Q: What does r²SCAN give for an O atom (bonded to 1 In, 1 Ga and 1 Zn; 3.63 Å from the defect) at an O vacancy with one H 2.5 Å away (charge -1; as H on metal; the missing O was bonded to 2 Ga and 1 Zn; the metals nearest to the vacant site are Ga at 1.4 Å, Zn at 1.6 Å, Ga at 2.9 Å, Ga at 3.4 Å and Zn at 3.4 Å) in amorphous In-Ga-Zn-O (In:Ga:Zn = 2:3:1) (remark: not checked against measurements; a learned potential made the glass; metals trap two of the electrons, and in HSE06 such forms are almost never as stable as charge +1; without the cell's charged background, about 0.2 eV higher per unit of positive charge; with the core hole its sign may differ)?
A: The initial-state O 1s core-level shift (CLS) from the mean O binding energy in the defect-free film is -0.27 eV and the O 1s binding energy shift without final-state effects, relative to the same atom in the absence of the defect is 0.04 eV.

Q: What does HSE give for Zr on Hf's site next to a vacancy of O in monoclinic HfO2 (space group P21/c) (charge +1, spin 1/2, on the O site with 3 Hf at a mean 2.08 Å, about C1 symmetry, nucleus: Hf with 7 O at 2.05 to 2.25 Å, 3.4 Å from the atom with the most spin)?
A: The Voronoi spin population of the atom is 0.004 electrons and the N_d↑ − N_d↓ in the atom's PAW sphere is 0.004 electrons.